Computed values

formula & space group & case & method & remark & result & experiment \\
\hline
Mn2Ga3 & P4/m & - & HSE & - & N(E) within ~0.4 eV of EF 0.375 states/eV per atom; spin polarisation in the vicinity of the Fermi level -24.45 %; largest on-site spin moment 3.875 Bohr magnetons & - \\
CaYNi2As2 & P-3m1 & Sb incorporated on the As sublattice, dopant: Sb, 25% & GGA-PBEsol & - & N(E) within ~0.4 eV of EF 0.629 states/eV per atom & - \\
TaIr7 & Fm-3m & neutral C interstitial defect, 32-atom supercell & r2SCAN+SOC & - & N(E) within ~0.4 eV of EF 0.670 states/eV per atom & - \\
Nb2MoW3Cr2N4 & I4mm & - & r²SCAN & - & N(E) within ~0.4 eV of EF 0.399 states/eV per atom; spin polarisation in the vicinity of the Fermi level 11.35 %; largest on-site spin moment 2.516 Bohr magnetons; mixing energy relative to NbMo2CrN2 and NbW2CrN2 in the P4mm structure -3.024 meV atom⁻¹ & - \\
V3Sn & P4/mmm & neutral vanadium on the Sn site, 32-atom supercell & HSE & - & N(E) within ~0.4 eV of EF 0.622 states/eV per atom & - \\
Nb5Ge3 & P63/mcm & neutral O interstitial, 32-atom cell & LAK & - & N(E) within ~0.4 eV of EF 0.551 states/eV per atom & - \\
Zr3Ir2RhIn3 & P-62m & - & rMS-RPBEl & doubtful: the average over energy may be far from the value at the Fermi level itself, and can even change the other way & N(E) within ~0.4 eV of EF 0.519 states/eV per atom & - \\
La3Pd & Cmcm & neutral Pd on the La site (15-fold site), 24-atom supercell & vdW-DF2 & - & N(E) within ~0.4 eV of EF 1.394 states/eV per atom & - \\
ordered YAs0.75Sb0.25 & Cmmm & Se incorporated on the As sublattice (site 1 of 2), 1 out of 12 & LDA & - & N(E) within ~0.4 eV of EF 0.148 states/eV per atom & - \\
MnSn2 & I4/mcm & - & GGA-PBEsol & - & N(E) within ~0.4 eV of EF 0.635 states/eV per atom; spin polarisation in the vicinity of the Fermi level -28.08 %; largest on-site spin moment 2.192 Bohr magnetons & ordered moment = 2.33 μB (tetragonal, for Mn, 4.2 K) \\
Ta3Sn & Pm-3n & Zn substituting for Ta, 1 in 24 & r²SCAN & - & N(E) within ~0.4 eV of EF 0.757 states/eV per atom & - \\
V8Ga2C3N3 & P-3m1 & Fe incorporated on the Ga sublattice, dopant: Fe, 25% & r2SCAN+rVV10 & doubtful & N(E) within ~0.4 eV of EF 0.624 states/eV per atom; spin polarisation in the vicinity of the Fermi level 8.96 %; total magnetic moment per cell 3.163 Bohr magnetons; largest on-site spin moment 2.942 Bohr magnetons & - \\
Ti4C3Bi & R-3m & neutral Bi vacancy, 32-atom cell & N12 & doubtful: the average over energy may be far from the value at the Fermi level itself, and can even change the other way & N(E) within ~0.4 eV of EF 0.577 states/eV per atom & - \\
ScTi2Al4 & I4/mmm & Zr incorporated on the Ti sublattice, 1 out of 8 & HSE & - & N(E) within ~0.4 eV of EF 0.621 states/eV per atom & - \\
La6SiP2S3 & C2/m & neutral P on the S site (site 1 of 2), 36-atom supercell & GGA-PBEsol & doubtful: it relaxed to a cell whose proportions differ from the given one's by over 8% & N(E) within ~0.4 eV of EF 0.338 states/eV per atom & - \\
Hf2ZrTiN4 & P3m1 & O incorporated on the N sublattice (next to 6 Hf), 1 out of 16 & r²SCAN & - & N(E) within ~0.4 eV of EF 0.290 states/eV per atom & - \\
LuPdAl & P31m & Ag incorporated on the Pd sublattice (6-fold site), 1 out of 9 & r2SCAN+rVV10 & - & N(E) within ~0.4 eV of EF 0.554 states/eV per atom & - \\
Cr3Si-type Mo3Sn & - & Ir incorporated on the Sn sublattice, 1 out of 8 & LDA (VWN) & - & N(E) within ~0.4 eV of EF 0.636 states/eV per atom & - \\
Pd2AsTe & P21/c & Sb incorporated on the As sublattice, 1 out of 8 & r²SCAN & - & N(E) within ~0.4 eV of EF 0.446 states/eV per atom & - \\
Ti6C2N & P42/mnm & - & HSE & - & N(E) within ~0.4 eV of EF 0.419 states/eV per atom & - \\
HfTaN & P4/nmm & Bi incorporated on the Ta sublattice, 1 out of 8 & r2SCAN-L & - & N(E) within ~0.4 eV of EF 0.516 states/eV per atom & - \\
Ba2AgAuSb2 & P-6m2 & - & rSCAN & - & N(E) within ~0.4 eV of EF 0.079 states/eV per atom & - \\
MgTi2C & R-3m & N incorporated on the C sublattice, 1 out of 7 & TM & - & N(E) within ~0.4 eV of EF 0.607 states/eV per atom & - \\
Ti8C5 & R-3m & Ga incorporated on the Ti sublattice (3-fold site), 1 out of 16 & BEEF-vdW & - & N(E) within ~0.4 eV of EF 0.499 states/eV per atom & - \\
Ca3Pd9B2Ge & P-3m1 & Al incorporated on the B sublattice, 1 out of 4 & HSE & - & N(E) within ~0.4 eV of EF 0.274 states/eV per atom & - \\
Sc5PtNi4 & P4/mmm & - & GGA-PBEsol & - & N(E) within ~0.4 eV of EF 0.661 states/eV per atom & - \\
Sr4SiGe3 & Pmm2 & - & rev-vdW-DF2 & - & N(E) within ~0.4 eV of EF 0.414 states/eV per atom & - \\
Ba2Ag4Ga3Al & C222 & In incorporated on the Ag sublattice (site 1 of 3), 1 out of 12 & r²SCAN & - & N(E) within ~0.4 eV of EF 0.515 states/eV per atom & - \\
ikunolite (Bi4S3) & R-3m & neutral S monovacancy (6-fold site), 28-atom supercell & HSE12 & - & N(E) within ~0.4 eV of EF 0.196 states/eV per atom & - \\
Pt2NiCu5 & P-4m2 & Mn incorporated on the Cu sublattice (site 3 of 6), dopant: Mn, 10% & r²SCAN & - & N(E) within ~0.4 eV of EF 0.533 states/eV per atom; spin polarisation in the vicinity of the Fermi level -31.49 %; total magnetic moment per cell 6.312 Bohr magnetons; largest on-site spin moment 4.064 Bohr magnetons & - \\
Ni3Ti-type TiPd3 & - & Nb incorporated on the Ti sublattice (site 1 of 2), 1 out of 12 & rMS-RPBEl & - & N(E) within ~0.4 eV of EF 0.446 states/eV per atom & - \\
Ti4CrN5 & R-3m & neutral Ti monovacancy (site 1 of 2), 40-atom supercell & r²SCAN & - & N(E) within ~0.4 eV of EF 0.334 states/eV per atom; spin polarisation in the vicinity of the Fermi level -14.62 %; total magnetic moment per cell 8.296 Bohr magnetons; largest on-site spin moment 2.498 Bohr magnetons & - \\